Computed values

[r2SCAN] rhombohedral In₂Al₂BAs₅ (#160): cell volume per atom = 23.3 Å3/atom